Calculated properties

CdCu2O4 (space group I41/amd) by DFT-PBEsol → elastic constant C11 175.4 GPa, elastic constant C12 38.44 GPa, elastic constant C13 36.05 GPa, elastic constant C33 58.84 GPa, elastic constant C44 17.19 GPa
Ba2Zn3Ag (space group R-3m) by DFT-PBEsol → lowest optical phonon at the zone centre (negative if imaginary) 43.51 cm⁻¹